DFT results

Formula  Symmetry  Functional  V/N [Å^3/atom]
TaNi$_2$In intermetallic  #225  PET-OMat-S (machine-learned potential)  14.7
Zr6AgGa  Pm-3  TM  20.7